Calculated properties

Within DFT (r2SCAN), a Si dangling bond (backed by three Si, a centre of the Pb family) near the interface of SiO2 on Si0.75Ge0.25(110) strained to Si (0.9 Å into the Si0.75Ge0.25 from interface 1, total charge 0, reaction: Si• + H2S → Si-SH + H) (remark: one path at one site in one model; the bonds that change differ from those named; the released atom ends up bonded, not free; the products have a lower arrangement; not checked against measurements) is found to have a reverse energy barrier of 0.50 eV.
The etch step (*Ge)Ge(OH)3 + H2O(g) + NH3(g) → *GeH + Ge(OH)4(g) + NH3(g) (H2O breaking the last Ge-Ge back bond, with NH3 as the proton's relay; once the site has reacted with 2 H2O) on Ge(100)(2×1) with two H atoms per dimer (one on each Ge) (1.28 nm² cell) was studied in rev-vdW-DF2//r2SCAN+rVV10 (remark: r2SCAN+rVV10 missed its lab check on barriers; may include the relief of strain in an etched pit), where its transition-state energy relative to the adsorbed products equals 0.20 eV.
a Si3≡Si• dangling bond near the HfSiO4/Si(001) interface (0.6 Å into the Si from interface 1, the upper (001) face of Si against HfSiO4, total charge 0, reaction: Si• + H2S → Si-SH + H) was studied in RPBE (remark: one path at one site in one model; a route with other bond changes is lower; the released atom ends up bonded, not free; an end point may not be fully relaxed; more than one step, with one saddle converged; not checked against measurements), where its reverse energy barrier equals 0.33 eV.
a Ge dangling bond (backed by two Si and one Ge) near the interface of SiO2 on relaxed Si0.25Ge0.75(001) (1.4 Å into the Si0.25Ge0.75 from interface 1, total charge +1, reaction: Ge-H → bare Ge + H in a nearby bond) was studied in HISS (remark: one path at one site in one model; the same calculation in HSE06 missed its lab check), where its reverse energy barrier equals 0.71 eV.